Calculated properties

Mn2NiZnAs2 (C2); DFT (r2SCAN); computed band gap: 0.0 eV
Ni$_{4}$CdSi (P4/mmm); DFT (r2SCAN); crystallographic density D$_{x}$: 7.42 g/cm3; decomposition energy ΔE$_{d}$ (compound minus competing phases): 313 meV/atom; E$_{coh}$: 4.04 eV per atom; total DOS at the Fermi energy: 0.54 per eV per atom